Q: What does DFT (PBEsol) give for the Y_Hf defect in an MIM stack of orthorhombic Hf0.5Zr0.5O2 between TiN(111) electrodes with an excess of 5.6 O/nm² (2.9 Å from the outer electrode plane, interface 1, nearest neighbours 7 O, 6.3×10¹³ per cm²) (remark: one site in one model; the oxide holds a little charge at the Fermi level; only its sign was checked against measurements)?
A: The Δφbn (positive if EWF rises) is 0.08 eV.

Q: What does DFT (PBEsol) give for N replacing O in the TiN(001) / a-ZrO2 / TiN(001) stack (2.1 Å from the outermost electrode layer at interface 1, site with 1 Ti + 3 Zr nearest neighbours, areal density 8.6×10¹³ cm⁻²) (remark: one site in one model; includes another atom's leaving its site; includes a wider rearrangement of the stack; another form of the defect shifts it differently; the oxide holds a little charge at the Fermi level; only its sign was checked against measurements)?
A: The Δφbn (positive if EWF rises) is -0.12 eV.

Q: What does r2SCAN meta-GGA give for O interstitial in a TiN(001)/amorphous HfO2/TiN(001) stack (in the electrode, 3.2 Å from interface 1, 8.6×10¹³ cm⁻²) (remark: one site in one model; only its sign was checked against measurements)?
A: The Δφbn (positive if EWF rises) is -0.01 eV.

Q: What does r2SCAN meta-GGA give for Al on Hf's site in a stack of amorphous HfO2 and amorphous SiO2 between TiN(001) electrodes with 1.7 more O per nm² (at interface 1 (electrode/amorphous HfO2), 2.4 Å from the electrode's outer plane, bonded to 1 N and 6 O, 8.6×10¹³ per cm²) (remark: one site in one model; only its sign was checked against measurements)?
A: The Δφbn (positive if EWF rises) is 0.21 eV.

Q: What does LAK give for Ti replacing Hf in the Ti3AlC(001) / a-HfO2 / Ti3AlC(001) stack (2.2 Å from the outermost electrode layer at interface 1, site with 1 Al + 5 O nearest neighbours, areal density 7.2×10¹³ cm⁻²) (remark: one site in one model; includes a wider rearrangement of the stack; only its sign was checked against measurements)?
A: The Δφbn (positive if EWF rises) is 0.16 eV.

Task: estimate the r2SCAN meta-GGA result for a Ta vacancy in a stack of amorphous HfO2 between TaN(001) electrodes with 4.8 more O per nm² (interface 1, electrode-side interfacial plane, coordination 5 N + 1 O, 8.0×10^13 cm^-2) (remark: one site in one model; includes a wider rearrangement of the stack; only its sign was checked against measurements).
Answer: Δφbn (positive if EWF rises) 0.16 eV

Task: estimate the DFT (PBEsol) result for interstitial O in a stack of monoclinic HfO2(010) between Mo(110) electrodes with 5.6 more O per nm² (N = 9.4×10¹³ cm⁻², 1.3 Å from the electrode's outermost plane at interface 1) (remark: one site in one model; only its sign was checked against measurements).
Answer: Δφbn (positive if EWF rises) 0.04 eV